Au$_{2}$Pt$_{7}$ (P$\bar{3}$1m, No. 162), (0001) surface plane, 6.9 Å thin film by vdW-DF-C09 => D(E) averaged from about 0.2 eV below to about 0.2 eV above E$_{F}$ 1.783 states/eV per atom
CoMn$_{5}$ (P$\bar{6}$2m, No. 189), (10$\bar{1}$0) surface plane, 3.7 Å thin film by PBEsol+SOC (remark: doubtful) => D(E) averaged from about 0.2 eV below to about 0.2 eV above E$_{F}$ 1.467 states/eV per atom, max. atomic spin moment m$_{s}$ 1.931 μ_B, maximum absolute m$_{orb}$ over all atomic sites 0.014 μ_B
Mo$_{4}$Ta$_{5}$Hf (P4/mmm, No. 123), (110) surface plane, 6.8 Å thin film by HSE06 => D(E) averaged from about 0.2 eV below to about 0.2 eV above E$_{F}$ 0.793 states/eV per atom
La2YRhPd2Sn3 (Amm2), (010) surface, 19.6 Å film by optB86b-vdW => D(E) averaged from about 0.2 eV below to about 0.2 eV above E$_{F}$ 0.552 states/eV per atom
V$_{5}$Sb$_{4}$ (I4/m, No. 87) by optPBE-vdW => D(E) averaged from about 0.2 eV below to about 0.2 eV above E$_{F}$ 0.726 states/eV per atom
Pt2Cu (Cmcm), (010) surface, 11.5 Å film by TM => D(E) averaged from about 0.2 eV below to about 0.2 eV above E$_{F}$ 1.421 states/eV per atom
Ni2Zr3Ge4 (C2/m) by r2SCAN => D(E) averaged from about 0.2 eV below to about 0.2 eV above E$_{F}$ 0.472 states/eV per atom
Sc6Si2C (Fm-3m) by HSE12s => D(E) averaged from about 0.2 eV below to about 0.2 eV above E$_{F}$ 0.865 states/eV per atom
Cu$_{4}$Pd$_{4}$Mn (I4/mmm, No. 139), (110) surface plane, 11.1 Å thin film by LDA => D(E) averaged from about 0.2 eV below to about 0.2 eV above E$_{F}$ 0.474 states/eV per atom, near-E$_{F}$ spin polarization 4.82 %, max. atomic spin moment m$_{s}$ 3.492 μ_B
ordered Ta$_{0.8}$Nb$_{0.2}$Mo (P4/mmm, No. 123), (110) surface plane, 6.8 Å thin film by r2SCAN (remark: doubtful) => D(E) averaged from about 0.2 eV below to about 0.2 eV above E$_{F}$ 0.962 states/eV per atom
GaPd$_{2}$Y$_{2}$ (P4/mbm, No. 127) by HISS (remark: doubtful) => D(E) averaged from about 0.2 eV below to about 0.2 eV above E$_{F}$ 0.315 states/eV per atom
Ru$_{2}$V$_{5}$ (C2/m, No. 12), (100) surface plane, 4.6 Å thin film by r2SCAN => D(E) averaged from about 0.2 eV below to about 0.2 eV above E$_{F}$ 1.409 states/eV per atom
AlZnY$_{4}$ (P4/mmm, No. 123), (110) surface plane, 9.9 Å thin film by PBEsol => D(E) averaged from about 0.2 eV below to about 0.2 eV above E$_{F}$ 1.315 states/eV per atom
AlSnS2 (I4/mcm) by optB86b-vdW => D(E) averaged from about 0.2 eV below to about 0.2 eV above E$_{F}$ 0.323 states/eV per atom
Al$_{3}$Fe$_{4}$Si (P4/mmm, No. 123), (110) surface plane, 7.9 Å thin film by PBEsol => D(E) averaged from about 0.2 eV below to about 0.2 eV above E$_{F}$ 0.952 states/eV per atom, near-E$_{F}$ spin polarization -48.45 %, max. atomic spin moment m$_{s}$ 1.976 μ_B
AlZn$_{3}$Ca (I4mm, No. 107), (100) surface plane, 8.3 Å thin film by HSEsol => D(E) averaged from about 0.2 eV below to about 0.2 eV above E$_{F}$ 0.397 states/eV per atom
CuAuPt$_{4}$ (P4/mmm, No. 123) by r²SCAN+SOC => D(E) averaged from about 0.2 eV below to about 0.2 eV above E$_{F}$ 0.987 states/eV per atom
TaHf$_{2}$Ge$_{2}$ (P4/mbm, No. 127), (101) surface plane, 9.8 Å thin film by PBEsol => D(E) averaged from about 0.2 eV below to about 0.2 eV above E$_{F}$ 0.598 states/eV per atom
NiTa$_{4}$P (P4/mcc, No. 124), (101) surface plane, 7.6 Å thin film by rMS-RPBEl => D(E) averaged from about 0.2 eV below to about 0.2 eV above E$_{F}$ 0.896 states/eV per atom
NbMoSi (P-62m) by LDA => D(E) averaged from about 0.2 eV below to about 0.2 eV above E$_{F}$ 0.412 states/eV per atom
Ir$_{3}$Hf$_{2}$Y$_{2}$ (R$\bar{3}$m, No. 166) by LDA => D(E) averaged from about 0.2 eV below to about 0.2 eV above E$_{F}$ 0.410 states/eV per atom
In$_{3}$Ag$_{2}$RhLa$_{3}$ (P$\bar{6}$2m, No. 189), (10$\bar{1}$0) surface plane, 6.5 Å thin film by PBEsol (remark: doubtful) => D(E) averaged from about 0.2 eV below to about 0.2 eV above E$_{F}$ 0.914 states/eV per atom
SnTaTi$_{2}$ (P4/mmm, No. 123) by HSE06 => D(E) averaged from about 0.2 eV below to about 0.2 eV above E$_{F}$ 0.434 states/eV per atom, avg. Fermi velocity v$_{F}$ 5.376 10⁵ m/s
Cu$_{3}$NiCo (I4mm, No. 107), (110) surface plane, 5.3 Å thin film by HSE06 (remark: doubtful: the cells may be in different spin or electronic states, so their differences needn't come from the stated change) => D(E) averaged from about 0.2 eV below to about 0.2 eV above E$_{F}$ 0.267 states/eV per atom, near-E$_{F}$ spin polarization -7.84 %, max. atomic spin moment m$_{s}$ 1.982 μ_B
Al$_{5}$Ni$_{2}$RhRu$_{2}$ (P4mm, No. 99), (110) surface plane, 8.4 Å thin film by vdW-DF-C09 => D(E) averaged from about 0.2 eV below to about 0.2 eV above E$_{F}$ 0.576 states/eV per atom
Zr2BiO2 (I4/mmm), (101) surface, 3.5 Å film by rMS-RPBEl => D(E) averaged from about 0.2 eV below to about 0.2 eV above E$_{F}$ 0.370 states/eV per atom
Ge3Te4 (C2/m) by HSE06 => D(E) averaged from about 0.2 eV below to about 0.2 eV above E$_{F}$ 0.329 states/eV per atom
CuAg (P2$_{1}$/m, No. 11), (001) surface plane, 6.0 Å thin film by PBEsol => D(E) averaged from about 0.2 eV below to about 0.2 eV above E$_{F}$ 0.279 states/eV per atom
InRuMg$_{2}$ (P6$_{3}$/mmc, No. 194), (0001) surface plane, 4.2 Å thin film by rMS-RPBEl (remark: doubtful) => D(E) averaged from about 0.2 eV below to about 0.2 eV above E$_{F}$ 0.785 states/eV per atom
chromium tetraphosphide (C2/c, No. 15), (001) surface plane, 10.6 Å thin film by HSE06 (remark: doubtful) => D(E) averaged from about 0.2 eV below to about 0.2 eV above E$_{F}$ 0.081 states/eV per atom, near-E$_{F}$ spin polarization -25.85 %, max. atomic spin moment m$_{s}$ 2.630 μ_B
Ag4CuZn5 (P4/mmm), (110) surface, 8.3 Å film by HSE06 (remark: doubtful) => D(E) averaged from about 0.2 eV below to about 0.2 eV above E$_{F}$ 0.184 states/eV per atom
AgAuYMg (F$\bar{4}$3m, No. 216), (110) surface plane, 7.3 Å thin film by HSE12+SOC => D(E) averaged from about 0.2 eV below to about 0.2 eV above E$_{F}$ 0.422 states/eV per atom